Calculated properties

| crystal | space group | functional | result | lab value |
|---|---|---|---|---|
| TlMnZrF₇ | Cmcm | r2SCAN+U | density 5.29 g/cm^3; decomposition energy (negative if stable) -7 meV/atom | - |
| Gd₃ScS₆ | P2₁/m | DFT (PBE) | density 5.55 g/cm^3; decomposition energy (negative if stable) 29 meV/atom; cohesive energy 5.39 eV atom⁻¹ | - |
| PtSeI | P2/m | r2SCAN+D4 | density 8.27 g/cm^3; decomposition energy (negative if stable) 127 meV/atom; N(E_F) 0.25 per eV per atom | - |
| Ba₂InReO₆ | Fm-3m | DFT (r2SCAN) | density 7.96 g/cm^3; decomposition energy (negative if stable) 6 meV/atom; cohesive energy 5.49 eV atom⁻¹; N(E_F) 0.45 per eV per atom | - |
| NbMnSi | P-62m | DFT (r2SCAN) | density 6.77 g/cm^3; decomposition energy (negative if stable) 15 meV/atom | - |
| perovskite YMO | - | r2SCAN+U+rVV10 | density 5.65 g/cm^3; decomposition energy (negative if stable) -48 meV/atom | YMnO3 (hexagonal, P63cm): density = 5.14 g/cm³ (single crystal) |
| PtVO4 | I41md | r2SCAN+rVV10 | density 8.36 g/cm^3; decomposition energy (negative if stable) 8 meV/atom; cohesive energy 5.45 eV atom⁻¹ | - |
| K4IrO4 | C2/m | DFT (r2SCAN) | density 4.02 g/cm^3; cohesive energy 3.83 eV atom⁻¹ | - |
| HfClF₃ | Pnma | DFT (r2SCAN) | density 6.76 g/cm^3; cohesive energy 5.54 eV atom⁻¹ | - |
| RuSi₄P₄ | C2 | DFT (r2SCAN) | density 3.70 g/cm^3; decomposition energy (negative if stable) 85 meV/atom; cohesive energy 4.60 eV atom⁻¹ | - |
| CsVF3 | P63/mmc | r2SCAN+U | density 4.36 g/cm^3; decomposition energy (negative if stable) 22 meV/atom | - |
| BiSbTe₃ | R3m | r2SCAN+D4 | density 6.91 g/cm^3; decomposition energy (negative if stable) 0 meV/atom | - |
| ScTaVB6 | P6mm | DFT (r2SCAN) | density 7.10 g/cm^3; decomposition energy (negative if stable) 32 meV/atom; cohesive energy 6.83 eV atom⁻¹; N(E_F) 0.24 per eV per atom | - |
| CrWO₄ | Immm | DFT (r2SCAN) | density 7.92 g/cm^3; cohesive energy 6.14 eV atom⁻¹ | - |
| Rb₈EuTe₅ | I-4 | DFT (PBE) | density 3.28 g/cm^3; decomposition energy (negative if stable) 64 meV/atom; cohesive energy 2.49 eV atom⁻¹ | - |
| MgZr2Ni2 | P4/mbm | DFT (r2SCAN) | density 6.30 g/cm^3; decomposition energy (negative if stable) -6 meV/atom; cohesive energy 4.85 eV atom⁻¹; N(E_F) 0.64 per eV per atom | - |
| Rb2KFeF6 | Fm-3m | r2SCAN+U | density 3.61 g/cm^3; decomposition energy (negative if stable) -16 meV/atom | - |
| zirconium cobalt hydride | Cmcm | DFT (PBE) | density 6.41 g/cm^3; decomposition energy (negative if stable) -58 meV/atom; cohesive energy 4.02 eV atom⁻¹; N(E_F) 0.37 per eV per atom | density = 6.5 g/cm³ |
| RaRu2O6 | P-31m | DFT (r2SCAN) | density 6.24 g/cm^3; decomposition energy (negative if stable) -37 meV/atom; cohesive energy 5.09 eV atom⁻¹ | - |
| NbBO4 | I41/amd | DFT (PBE) | density 5.12 g/cm^3; decomposition energy (negative if stable) -4 meV/atom; cohesive energy 6.84 eV atom⁻¹ | density = 5.27 g/cm³ (zircon type, X-ray density) |
| Fe₃AuN | Pm-3m | DFT (PBE) | density 10.77 g/cm^3; decomposition energy (negative if stable) -15 meV/atom; cohesive energy 4.68 eV atom⁻¹; N(E_F) 0.91 per eV per atom | - |
| La₃Mn₂Al₃O₁₂ | R3 | DFT (r2SCAN) | density 6.21 g/cm^3; decomposition energy (negative if stable) 58 meV/atom; cohesive energy 6.34 eV atom⁻¹ | - |
| NaW₂O₆ | P4/mmm | DFT (r2SCAN) | density 7.17 g/cm^3; decomposition energy (negative if stable) 0 meV/atom; cohesive energy 6.12 eV atom⁻¹; N(E_F) 0.16 per eV per atom | - |
| Na₂CoH₅ | P4/mmm | DFT (r2SCAN) | density 2.23 g/cm^3; cohesive energy 2.55 eV atom⁻¹ | - |
| CaAuSb | F-43m | DFT (r2SCAN) | density 7.69 g/cm^3; cohesive energy 3.60 eV atom⁻¹; N(E_F) 0.01 per eV per atom | - |
| TiSnO₃ | C2/m | DFT (PBE) | density 3.80 g/cm^3; decomposition energy (negative if stable) -8 meV/atom; cohesive energy 5.91 eV atom⁻¹ | - |
| ordered Cs₀.₅K₀.₅I | R-3m | r2SCAN+rVV10 | density 3.58 g/cm^3; decomposition energy (negative if stable) 28 meV/atom; cohesive energy 2.87 eV atom⁻¹ | - |
| Sr2YIrO6 | P21/c | DFT (r2SCAN) | density 6.68 g/cm^3; decomposition energy (negative if stable) -20 meV/atom; cohesive energy 5.79 eV atom⁻¹; N(E_F) 0.32 per eV per atom | - |
| Ni₂MoGa | I4/mmm | DFT (PBE) | density 9.09 g/cm^3; decomposition energy (negative if stable) 184 meV/atom; cohesive energy 4.68 eV atom⁻¹; N(E_F) 0.99 per eV per atom | - |
| Ca2P2Se6 | P21/c | r2SCAN+rVV10 | density 4.14 g/cm^3; cohesive energy 3.84 eV atom⁻¹ | - |
| Na₃LaAl₂P₄ | P2/m | DFT (r2SCAN) | density 2.83 g/cm^3; decomposition energy (negative if stable) 29 meV/atom; cohesive energy 3.67 eV atom⁻¹ | - |
| Fe₂HfN₃ | R3m | DFT (r2SCAN) | density 8.10 g/cm^3; cohesive energy 5.76 eV atom⁻¹; N(E_F) 0.319 per eV per atom | - |